First-principles data

formula & symmetry & case & theory & result \\
\hline
Fe2HoGe2 & I4/mmm, no. 139 & - & r²SCAN & average volume per atom 16.5 Å^3/atom \\
RuFeP3 & C2221, no. 20 & - & r²SCAN+rVV10 & average volume per atom 14.3 Å^3/atom \\
HfRhO4 & P21/m, no. 11 & - & r²SCAN & net spin moment 0.00 μB/atom \\
TiBaO & P4/nmm, no. 129 & - & r²SCAN & average volume per atom 25.1 Å^3/atom \\
Nb2Mg5O10 & P-1, no. 2 & without spin polarization & r²SCAN & modulus of elasticity in shear 68.2 GPa; modulus of elasticity 169 GPa \\
MgLiCsH4 & P21/m, no. 11 & - & r²SCAN & formation enthalpy -0.34 eV atom⁻¹ \\
Be4LiAs3 & R3m, no. 160 & - & r²SCAN & formation enthalpy -0.22 eV atom⁻¹ \\
V2WO7 & Cm & - & r²SCAN+U & net spin moment 0.00 μB/atom \\
Co2CrGe & Fm-3m & (110) surface & r²SCAN+rVV10 & γ_surf 2.55 J m-2 \\
Ta2TlNaO6 & Pnma, no. 62 & - & r²SCANh & calculated E_g (direct) 2.20 eV; calculated E_g (with SOC) 2.06 eV; ρ 7.82 g/cm³; signed distance to the hull of all other phases (positive above) 59 meV per atom \\
Zn3RuSe8 & R-3 & - & r²SCAN & formation enthalpy -0.42 eV atom⁻¹ \\
CoCuB2O5 & P21/c, no. 14 & - & r²SCAN+U & ρ 4.15 g/cm³; signed distance to the hull of all other phases (positive above) 67 meV per atom \\
MoCo & Cmme & (001) surface & r²SCAN & vacuum work function 4.49 eV \\
Sn5C & R-3m, no. 166 & - & r²SCAN & ρ 5.02 g/cm³; signed distance to the hull of all other phases (positive above) 294 meV per atom; cohesive energy E_c 3.69 eV atom⁻¹; total density of states (TDOS) at E_F 0.02 per eV per atom \\
MoCoSrN3 & P21/m, no. 11 & - & r²SCAN & ρ 5.58 g/cm³; signed distance to the hull of all other phases (positive above) 105 meV per atom; cohesive energy E_c 4.99 eV atom⁻¹; total density of states (TDOS) at E_F 0.28 per eV per atom \\
Co4RhPt3 & R-3m & - & r²SCAN+DMFT at 600 K with a fixed double counting, paramagnetic & DMFT bandgap E_g in the PM phase 0.0 eV; largest equal-time local moment ⟨m_z²⟩^(1/2) from dynamical mean-field theory (DMFT) 1.71 Bohr magnetons; largest long-time local moment (z component, paramagnetic DMFT) 1.06 Bohr magnetons \\
Ti2PdO6 & P42/mnm, no. 136 & without spin polarization & r²SCAN & average volume per atom 10.5 Å^3/atom \\
CrZrMg2 & P4/nmm, no. 129 & - & r²SCAN & largest atom-resolved magnetic moment 2.75 Bohr magnetons; net magnetization 0.00 T; magnitude of the spin polarization at the Fermi level 0.00 % \\
Na2HfS3 & C2/m & - & r²SCAN & modulus of elasticity in shear 33 GPa; modulus of elasticity 81 GPa \\
HfY3SrN5 & C2/c, no. 15 & - & r²SCAN & formation enthalpy -1.81 eV atom⁻¹ \\
Cu4NiP2 & Cmcm, no. 63 & - & PET-MAD, harmonic, on a structure that the potential relaxed and DFT didn't & lowest Γ-point optical phonon frequency from a machine-learned potential (negative if imaginary) 16 1/cm; ω_max(Γ) (MLIP, no LO-TO splitting) 354 1/cm; lowest vibrational wavenumber among modes that double the unit cell (machine-learned force field, negative when imaginary) 8 1/cm; most negative phonon frequency (MLIP, 0 if no imaginary modes) 0 1/cm; highest phonon wavenumber calculated with a machine-learning force field 354 1/cm; ⟨ω_ph⟩ (ML potential) 188 1/cm \\
BaRaGe & F-43m, no. 216 & - & r²SCAN & ρ 5.38 g/cm³; cohesive energy E_c 2.98 eV atom⁻¹ \\
SrCaFeP2O8 & P-1, no. 2 & - & r²SCAN+U & incompressibility 83 GPa \\
ZrAl2S5 & P21/m, no. 11 & - & r²SCAN+rVV10 & net spin moment 0.00 μB/atom \\